When the Cl_Se defect in Ti₅Se₄ [I4/m] (1 out of 12) is calculated with PBEsol, the electronic density of states near the Fermi level (within about 0.4 eV) is 0.704 states/eV per atom.

We ran r2SCAN on the C_O defect in Zr₂O [P3̄m1] (1 out of 9) and found that its electronic density of states near the Fermi level (within about 0.4 eV) is 0.414 states/eV per atom.

We ran BLYP on Ti₂VSi₂ [P4/mbm] and found that its electronic density of states near the Fermi level (within about 0.4 eV) is 0.662 states/eV per atom.

When Pt₅PdCu₆ [P2/m] is calculated with HSE12s, the electronic density of states near the Fermi level (within about 0.4 eV) is 0.405 states/eV per atom.

When the Si_Se defect (site 3 of 4) in 6R-TaSe₂ (1 out of 16) is calculated with HISS, the electronic density of states near the Fermi level (within about 0.4 eV) is 0.374 states/eV per atom.

When the Cd_Al defect in Zn₂AlTe₄ [P4̄2m] (1 out of 4) is calculated with HSE06, the electronic density of states near the Fermi level (within about 0.4 eV) is 0.530 states/eV per atom.

When the V_Se (q = 0) defect in TiMoSeTe₃ [P1̄] (supercell size: 24 atoms) is calculated with HSE06 (remark: doubtful: the average over energy may be far from the value at the Fermi level itself, and can even change the other way), the electronic density of states near the Fermi level (within about 0.4 eV) is 0.279 states/eV per atom.

When BiSbAs2 [Pm] is calculated with OFR2, the electronic density of states near the Fermi level (within about 0.4 eV) is 0.147 states/eV per atom.

We ran PBEsol on Ti₂Ru₄PtAl₃ [Cm] (remark: doubtful: it relaxed to a cell whose proportions differ from the given one's by over 8%) and found that its electronic density of states near the Fermi level (within about 0.4 eV) is 0.366 states/eV per atom.

When ZrNb3N4 [P-6m2] is calculated with r2SCAN, the electronic density of states near the Fermi level (within about 0.4 eV) is 0.253 states/eV per atom.

When the In_Ca (q = 0) defect in Ca₂Au₃InAl₄ [P4̄m2] (supercell size: 30 atoms) is calculated with HSE06, the electronic density of states near the Fermi level (within about 0.4 eV) is 0.347 states/eV per atom.

We ran AM05 on W2Mo7Pt3 [Pm] and found that its electronic density of states near the Fermi level (within about 0.4 eV) is 0.840 states/eV per atom.

When the V_Al (q = 0) defect (14-fold site) in MnCo₃Al₄ [P4/mmm] (supercell size: 32 atoms) is calculated with r2SCAN (remark: doubtful: the cells may be in different spin or electronic states, so their differences needn't come from the stated change), the electronic density of states near the Fermi level (within about 0.4 eV) is 0.455 states/eV per atom, the spin polarization around the Fermi energy is 0.24 % and the M_tot per cell is 12.88 μB.

We ran r2SCAN+SOC on the P_Si defect (site 4 of 4) in WSi₄C₅ [R3m] (1 out of 16) (remark: doubtful: the cells may differ in a second way, such as a distortion that only some of them made, so their differences needn't come from the stated change) and found that its electronic density of states near the Fermi level (within about 0.4 eV) is 0.207 states/eV per atom.

We ran HSE06 on NbCr₂W₂ [Cm] and found that its electronic density of states near the Fermi level (within about 0.4 eV) is 0.400 states/eV per atom.

When NpAu2Ge2 [Fmmm] is calculated with PBEsol (remark: not the ground state), the electronic density of states near the Fermi level (within about 0.4 eV) is 1.593 states/eV per atom, the spin polarization around the Fermi energy is 82.70 % and the highest spin magnetic moment among all atomic sites is 3.881 μB.

When Ni₃Zn₄ [P6₃/m] is calculated with HSE06, the electronic density of states near the Fermi level (within about 0.4 eV) is 0.347 states/eV per atom.

When MoPd₂ [Immm] is calculated with AM05, the electronic density of states near the Fermi level (within about 0.4 eV) is 0.671 states/eV per atom.

When V₁₂IrRh₃ [Fm3̄] is calculated with PBEsol, the electronic density of states near the Fermi level (within about 0.4 eV) is 0.920 states/eV per atom and the ΔH_mix relative to V₃Ir (Pm3̄n) and V₃Rh (Pm3̄n) is 0.183 meV atom⁻¹.

When Mg₃ZnGa₄ [P1̄] is calculated with r2SCAN, the electronic density of states near the Fermi level (within about 0.4 eV) is 0.323 states/eV per atom.

We ran r2SCAN on Ti2Cr2CN3 [R-3m] and found that its electronic density of states near the Fermi level (within about 0.4 eV) is 0.489 states/eV per atom, its spin polarization around the Fermi energy is 39.36 % and its highest spin magnetic moment among all atomic sites is 2.371 μB.

We ran PBEsol on the V_Cu (q = 0) defect (8-fold site) in MnCu₃Al₄ [P4/mmm] (supercell size: 32 atoms) and found that its electronic density of states near the Fermi level (within about 0.4 eV) is 0.441 states/eV per atom, its spin polarization around the Fermi energy is -36.75 %, its M_tot per cell is 5.106 μB and its highest spin magnetic moment among all atomic sites is 1.452 μB.

When the W_V defect (site 1 of 2) in TaNbV₂O₆ [R3] (1 out of 8) is calculated with optPBE-vdW, the electronic density of states near the Fermi level (within about 0.4 eV) is 0.483 states/eV per atom, the spin polarization around the Fermi energy is 17.33 %, the M_tot per cell is 13.86 μB and the highest spin magnetic moment among all atomic sites is 2.114 μB.

When the Pt_Rh defect in SrRhZnIn [R3m] (1 out of 8) is calculated with r2SCAN+SOC, the electronic density of states near the Fermi level (within about 0.4 eV) is 0.518 states/eV per atom.